Computed values

r²SCAN run on silicon phosphide, Ge atom occupying a Si lattice site in a sheet, 1 in 32 finished: ionisation energy = 6.17 eV
HISS run on Bi2S3Sb2Se3, neutral S-on-Bi antisite defect (3-fold site) in a sheet, 30-atom cell (remark: doubtful) finished: ionisation energy = 6.43 eV
r²SCAN+D3(BJ)-ATM run on LiSnS2 [R-3m], (10-10) surface, 4.3 Å film (remark: doubtful: a label or description may not fit the structure that was computed) finished: ionisation energy = 5.79 eV
WC run on (11-20) HgS3Zn2 surface [R3m], 3.9 Å film finished: ionisation energy = 6.11 eV
GGA-PBEsol run on (11-20) AsAu2PSr2 surface [P-6m2], 4.4 Å film finished: ionisation energy = 3.66 eV
HSE run on (101) LaOSe2Te surface [P4/nmm], 7.9 Å film finished: ionisation energy = 4.52 eV
HSEsol run on (100) Mg3Se4Sn surface [I-42m], 6.1 Å film finished: ionisation energy = 5.80 eV
HISS run on (110) titanium monosulfide surface [I4_1md], 11.3 Å film finished: ionisation energy = 3.37 eV
mBEEF run on (100) AgSSb surface [Pnma], 12.3 Å film finished: ionisation energy = 5.04 eV
DFT-LDA run on I2S2Zr [P-1], 2D sheet, 3 layers finished: ionisation energy = 6.05 eV
DFT-LDA run on (010) CCs surface [Pnma], 9.8 Å film (remark: doubtful: the cells may differ in a second way, such as a distortion that only some of them made, so their differences needn't come from the stated change) finished: ionisation energy = 2.79 eV
r²SCAN run on (100) CdCl2F2Rb2 surface [I4/mmm], 4.6 Å film finished: ionisation energy = 6.61 eV